hexagonal Sr2Rh3Sb [No. 194] was studied in r2SCAN, where its D(EF) with spin-orbit interaction equals 0.59 per eV per atom.
cubic ScHfCo4 [No. 216] was studied in r2SCAN, where its D(EF) with spin-orbit interaction equals 0.90 per eV per atom and its cohesive energy per atom with spin-orbit coupling (SOC) equals 5.03 eV per atom.
Within r2SCAN, trigonal HfCrAs2 [No. 164] is found to have a D(EF) with spin-orbit interaction of 0.35 per eV per atom.
cubic NiPdCuSb [No. 216] was studied in r2SCAN, where its D(EF) with spin-orbit interaction equals 0.45 per eV per atom.
cubic plutonium trioxide [No. 221] was studied in r2SCAN, where its D(EF) with spin-orbit interaction equals 0.58 per eV per atom.
Within r²SCAN+rVV10, rhombohedral CeAg3I8 [No. 166] is found to have a D(EF) with spin-orbit interaction of 0.94 per eV per atom.
Tb6Ni2Sn [Immm] was studied in r2SCAN, where its D(EF) with spin-orbit interaction equals 0.85 per eV per atom.
tetragonal TlAg2InSe4 [No. 82] was studied in r²SCAN+rVV10, where its D(EF) with spin-orbit interaction equals 0.001 per eV per atom.
orthorhombic Pt3Cu3In2 [No. 47] was studied in r2SCAN, where its D(EF) with spin-orbit interaction equals 0.25 per eV per atom.
triclinic W2Mo13 [No. 2] was studied in r2SCAN, where its D(EF) with spin-orbit interaction equals 0.52 per eV per atom.
Within r2SCAN, orthorhombic Sr2IrAuIn4 [No. 38] is found to have a D(EF) with spin-orbit interaction of 0.45 per eV per atom.
orthorhombic Ta14NbV [No. 65] was studied in r2SCAN, where its D(EF) with spin-orbit interaction equals 1.19 per eV per atom and its cohesive energy per atom with spin-orbit coupling (SOC) equals 7.25 eV per atom.
Within r2SCAN, tetragonal Hf3Fe2Ni [No. 123] is found to have a D(EF) with spin-orbit interaction of 0.51 per eV per atom and a cohesive energy per atom with spin-orbit coupling (SOC) of 5.55 eV per atom.
Within r2SCAN, monoclinic Fe2Pd4Au3 [No. 12] is found to have a D(EF) with spin-orbit interaction of 0.65 per eV per atom.
Within r2SCAN, Y3IrPt2Zn3 [P-62m] is found to have a D(EF) with spin-orbit interaction of 0.55 per eV per atom and a cohesive energy per atom with spin-orbit coupling (SOC) of 4.61 eV per atom.
hexagonal Zr6RuSb2 [No. 189] was studied in r2SCAN, where its D(EF) with spin-orbit interaction equals 0.96 per eV per atom.
Within r2SCAN, tetragonal Ir2CrGa [No. 123] is found to have a D(EF) with spin-orbit interaction of 0.33 per eV per atom.
Within r2SCAN, orthorhombic V2CoPt6 [No. 69] is found to have a D(EF) with spin-orbit interaction of 0.68 per eV per atom and a cohesive energy per atom with spin-orbit coupling (SOC) of 5.43 eV per atom.
Within r2SCAN, La2Ni4InSb3 [P-4m2] is found to have a D(EF) with spin-orbit interaction of 0.49 per eV per atom.
Within r2SCAN, cubic WMnFe4 [No. 216] is found to have a D(EF) with spin-orbit interaction of 0.61 per eV per atom and a cohesive energy per atom with spin-orbit coupling (SOC) of 4.79 eV per atom.
Within r2SCAN, tetragonal La2AgAu4Si3 [No. 115] is found to have a D(EF) with spin-orbit interaction of 0.47 per eV per atom.
Within r²SCAN+rVV10, La6SiSb2S3 [C2/m] is found to have a D(EF) with spin-orbit interaction of 0.36 per eV per atom.
Within r2SCAN, hexagonal La2Cu2SnSi [No. 187] is found to have a D(EF) with spin-orbit interaction of 0.38 per eV per atom.
tetragonal HfZrCu2Ge4 [No. 99] was studied in r2SCAN, where its D(EF) with spin-orbit interaction equals 0.39 per eV per atom.
Within r2SCAN, Ag2IrO4 [C2/m] is found to have a D(EF) with spin-orbit interaction of 0.52 per eV per atom.
Within r²SCAN+U+rVV10, TlV2Br6 [C2/m] is found to have a D(EF) with spin-orbit interaction of 0.43 per eV per atom.
Within r2SCAN, Ba2Au5Ge [Imm2] is found to have a D(EF) with spin-orbit interaction of 0.33 per eV per atom.
Within r2SCAN, cubic Ca12Au6Al [No. 204] is found to have a D(EF) with spin-orbit interaction of 0.65 per eV per atom.
Within r2SCAN, cubic PdSnSe [No. 198] is found to have a D(EF) with spin-orbit interaction of 0.11 per eV per atom.
Within r2SCAN, orthorhombic ZrTi2Sb3 [No. 26] is found to have a D(EF) with spin-orbit interaction of 0.39 per eV per atom.
Within r2SCAN, tetragonal YSc3Pt4 [No. 123] is found to have a D(EF) with spin-orbit interaction of 0.54 per eV per atom and a cohesive energy per atom with spin-orbit coupling (SOC) of 5.83 eV per atom.
monoclinic Sr2Ir [No. 12] was studied in r2SCAN, where its D(EF) with spin-orbit interaction equals 0.56 per eV per atom.